boron nitride (BN) (space group F$\bar{4}$3m, no. 216), Cr$_{i}$ migration, path: the lowest for long-range travel, charge +2 / HSE06 hybrid DFT (remark: not checked against measurements) / lowest principal value of the saddle's elastic dipole less the ground state's orientation average (positive if it expands the crystal): -19.5 eV / middle principal value of the saddle's elastic dipole less the ground state's orientation average (positive if it expands the crystal): -2.0 eV / highest principal value of the saddle's elastic dipole less the ground state's orientation average (positive if it expands the crystal): 31.4 eV
cubic boron monoarsenide, Ar$_{i}$ migration, path: the lowest for long-range travel, charge 0 / r2SCAN meta-GGA (remark: not checked against measurements) / lowest principal value of the saddle's elastic dipole less the ground state's orientation average (positive if it expands the crystal): -4.0 eV / middle principal value of the saddle's elastic dipole less the ground state's orientation average (positive if it expands the crystal): -2.8 eV / highest principal value of the saddle's elastic dipole less the ground state's orientation average (positive if it expands the crystal): 19.7 eV